C2H6Zn (space group P21/c, monoclinic), at 0.5 GPa by BLYP+D3 -> computed band gap 4.57 eV